Computed values

Within PBEsol (partly with r2SCAN force constants) + T-matrix and Boltzmann transport, Sc substituting for C in 3C-CSi (space group No. 216) (charge +1, Sc relaxed off the site, like an interstitial beside a vacancy, no free-carrier scattering, 1e20 defects/cm³) (remark: the same calculation in r2SCAN missed its lab check on dopants that give free carriers; the defect's scattering is probably a little low; from a small supercell, whose images affect the defect strongly) is found to have a mean defect scattering rate of 2 THz phonons of 0.69 ns⁻¹, a mean defect scattering rate of 3 THz phonons of 4.7 ns⁻¹, a mean defect scattering rate of 4 THz phonons of 24 ns⁻¹, a mean defect scattering rate of 6 THz phonons of 370 ns⁻¹, a mean defect scattering rate of 8 THz phonons of 220 ns⁻¹ and a mean defect scattering rate of 12 THz phonons of 220 ns⁻¹.
A substitutional O dopant in C (space group No. 227) (charge -2, no free-carrier scattering, 1e20 defects/cm³) was studied in HSE06 (partly with r2SCAN force constants) + T-matrix and Boltzmann transport (remark: the same calculation in r2SCAN missed its lab check on dopants that give free carriers; from a small supercell, whose images affect the defect strongly), where its mean defect scattering rate of 4 THz phonons equals 0.51 ns⁻¹, its mean defect scattering rate of 6 THz phonons equals 3.5 ns⁻¹, its mean defect scattering rate of 8 THz phonons equals 120 ns⁻¹, its mean defect scattering rate of 12 THz phonons equals 180 ns⁻¹, its mean defect scattering rate of 16 THz phonons equals 150 ns⁻¹ and its mean defect scattering rate of 24 THz phonons equals 120 ns⁻¹.